Zn11GeMo12O48 in C2, no. 5
functional: r2SCANh
magnetization M: 0.00 μB/atom

Ir4CuB3(001) slab in Pmmm, no. 47
functional: r²SCAN
r2SCAN molecular adsorption energy of H2O: -0.53 eV

Ga2Al2GeO8 in C2/m, no. 12
functional: r²SCAN
E_f: -2.50 eV/atom

TiV2Si6 in C222
functional: r²SCAN
average formation energy E_f for a vacancy set: 2.51 eV

MgTiN2 in R-3m, no. 166, ion: Cu, by: interstitial, directions: 1
functional: a search for hops corrected in HSE06 (with a learned potential, which alone relaxed some or all structures)
remark: here with no correction for the supercell's size
HSE06 migration barrier of interstitial Cu along the lowest-energy path: 0.856 eV

Na2AgSb(110) slab in Cmcm, no. 63, against: InP
functional: r2SCAN+rVV10
VBM depth below vacuum (semi-local functional): 3.47 eV
semilocal electron affinity χ = E_vac − E_C: 2.64 eV

spinel CdCr2O4 in Fd-3m, (311) surface
functional: r²SCAN
E_surf: 1.66 J/m²

CaMg3(CO3)4 in R32, (31-42) surface
functional: r²SCAN
E_surf: 0.86 J/m²

Hf3Zr2N4 in C2/m, (31-2) surface
functional: r²SCAN
remark: on (31−2), next to Hf
r2SCAN activation energy for dissociation of adsorbed H2: 0.41 eV
r2SCAN activation energy for H2 dissociation from the gas phase: 0.163 eV
r2SCAN TS energy for H2 dissociation relative to the gas-phase molecule and clean surface: 0.16 eV

Ba7La16Cu4CoPt4O40 in P1, no. 1
functional: HSE
remark: the magnetic order is undecided
magnetization M: 0.01 μB/atom

Pr2Pd2O7 in Fd-3m
functional: r²SCAN
remark: 4f levels left out
theoretical bandgap energy: 0.86 eV

NpPu6O12 in R-3, no. 148
functional: r²SCAN
V/N: 15.2 Å^3/atom

Cu21Ag19 in P1, no. 1
functional: r²SCAN
shear modulus G: 35 GPa
elastic modulus: 95 GPa

Zr2Ni6Cu(11-2) slab in C2/m, no. 12, non-spin-polarized
functional: r²SCAN
E_surf: 2.42 J/m²

RbCu2Se2 in I4/mmm, no. 139
functional: r2SCAN+rVV10
elongation of the Wulff polyhedron: 1
flatness of the equilibrium crystal habit: 1.213
average surface energy γ_avg of the Wulff particle: 0.42 J/m²
formation energy ΔE_f for a 5 nm crystallite: -0.573 eV/atom
sphericity Ψ of the equilibrium particle shape: 0.89

YAlC in Cmcm, no. 63, V(Al)^0
functional: r2SCAN+rVV10 with the RPA's correction
formation energy of a neutral Al vacancy including the random phase approximation correction: 3.39 eV